- SiO2 in C2/m, As substituting for O (site 8 of 8), 1 in 24: HSE06 substitutional energy 6.28 eV
- Pt7Cu in Fm-3m, Cd_Cu, 1 out of 4: PBEsol substitutional energy -0.50 eV
- V2Te in P4/nmm, Br_Te, 1 out of 8: r2SCAN (remark: doubtful: it includes the strain energy of another functional's geometry) substitutional energy -0.06 eV
- ScAl5N6 in P3m1, In_Al (site 1 of 5), 1 out of 20: PBEsol substitutional energy 3.26 eV
- Au4In5Sn3 in Cm, Al_In (site 3 of 5), 1 out of 15: PBEsol substitutional energy -0.04 eV
- Al4As3Sb in Cm, Cd_Al (site 3 of 6), 1 out of 24: MACE-MPA-0+D3(BJ) (machine-learned potential) substitutional energy 0.75 eV
- MgHgZn2Te4 in R3m, Al substituting for Zn (site 2 of 2), 1 in 8: PBEsol substitutional energy 0.83 eV
- CrO2F2 in P21/c, S_O (site 1 of 2), 1 out of 16: HSE06 (remark: doubtful: it includes the strain energy of another functional's geometry) substitutional energy 2.01 eV